Calculated properties

intermetallic SrNi7Al8 in R3m, no. 160, ion: He, by: interstitial, directions: 1 by r2SCAN (on a learned potential's structures, which DFT didn't relax again where its forces were small, with any size correction from that potential's own relaxations) => migration energy E_m of He_i along the easiest route 1.20 eV